DFT results

We ran revPBE on an isolated sheet of bismuth chloride (BiCl₃) and found that its ionization potential is 7.74 eV.

When an isolated sheet of indium monosulfide (InS) is calculated with HSE06@PBE, the ionization potential is 6.91 eV.

When an isolated sheet of Mg₂H₂O₃ (+1.5% in-plane biaxial strain) is calculated with GGA-PBEsol, the ionization potential is 3.80 eV.

We ran HSE on an isolated sheet of GeBiSbTe₄ (+2% in-plane uniaxial strain perpendicular to the shortest lattice vector, other dimensions fixed) (remark: doubtful) and found that its ionization potential is 5.56 eV.

When a sheet of Sb4S3SeTe2 (+4% uniaxial strain along a shortest lattice vector, other dimensions held) is calculated with LDA (remark: doubtful), the ionization potential is 5.43 eV.

We ran revPBE on a sheet of PbSO4 (on the lattice of SnSO4) and found that its ionization potential is 7.74 eV.

We ran r²SCAN on an isolated sheet of W₂MoS₃Se₃ (remark: doubtful) and found that its ionization potential is 6.06 eV.

We ran GGA-PBE on an isolated sheet of ZrHfP₂I₂ (remark: doubtful) and found that its ionization potential is 4.46 eV.

We ran HSEsol on an isolated sheet of tungsten diselenide (WSe₂) and found that its ionization potential is 5.60 eV.

We ran r²SCAN on an isolated sheet of SnPbCl₄ (uniaxially strained by +1% along a shortest lattice vector) and found that its ionization potential is 7.02 eV.

When an isolated sheet of Ge₂SSe (+1% in-plane biaxial strain) is calculated with GGA-PBE (remark: doubtful), the ionization potential is 4.52 eV.

We ran MS2 on an isolated sheet of phosphorus (P) and found that its ionization potential is 5.35 eV.